Within DFT-r2SCAN, interstitial H paired with F sitting off-centre in the Ru vacancy in Ru (ruthenium) [No. 194] (96-site supercell, pair separation 3.98 Å, 1 common host neighbor, F coordinated by 3 Ru and H by 6 Ru) is found to have a closest H-Ru contact of 1.85 Å.